HSE06 hybrid DFT predicts that an O vacancy capturing one H in amorphous In-La-O (In:La = 5:1) (mean over sites) (remark: a learned potential made the glass; not checked against measurements; leaves out levels buried in the valence band, so may be too shallow; some of its traps are shallow in r2SCAN, and may ionise in a larger cell) has an occupied Kohn–Sham defect level relative to the CBM, q = -1 of -0.90 eV.